First-principles data

Calculations on AuAsTe4 [C2/m] (at 1.5 GPa) with DFT-PBEsol yield a DOS within ~0.2 eV of EF of 0.467 states/eV per atom.
Calculations on TiNb2Mo3 [#38] with MS1 yield a DOS within ~0.2 eV of EF of 0.973 states/eV per atom.